DFT results

We ran HSE06 on r2SCAN geometries on an O atom (bonded to 1 In, 1 Ga and 1 Zn; 2.76 Å from the defect) at interstitial H (charge -1; as a hydroxyl; nearest metals Zn at 2.4 Å, Zn at 2.4 Å, In at 2.5 Å, Ga at 2.6 Å and In at 2.6 Å) in a-InGaZnO$_{4}$ (cooling rate 270 K/ps) (remark: such values missed their lab check; a learned potential made the glass; metals trap two of the electrons, and in HSE06 such forms are almost never as stable as charge +1) and found that its NQCC C_Q for ¹⁷O is 5.05 MHz.